{"compound": "adsorbate-free Mo(110)", "system": "surface Mo atom (bonded to 10 Mo, and to O of the adsorbate; 0.1 Å above the adsorbate-free surface's top heavy atom; one of 2 alike) beside reacted AlMe2(OiPr) (split into C4H10AlO (on Mo) and CH3 (on Mo)), coverage = 0.89/nm2", "method": "r2SCAN ΔSCF on r2SCAN+rVV10 geometries", "remark": "its lab check passed, but had no case like this; other products may be lower", "Mo 3d5/2 core-level binding energy (CLBE, Fermi-level reference, aligned to one measured peak) [eV]": 227.83, "Mo 3d5/2 binding energy shift relative to the substrate peak [eV]": -0.07, "initial-state contribution to the Mo 3d5/2 core-level shift relative to the substrate peak [eV]": 0.04, "Mo 3d5/2 core-level shift from the substrate line (final-state part only) [eV]": -0.11}